tetragonal Sr₄Bi₂O (I4mm)
functional: HSE06
calculated minimum direct band gap: 1.60 eV
calculated Eg^SOC: 0.88 eV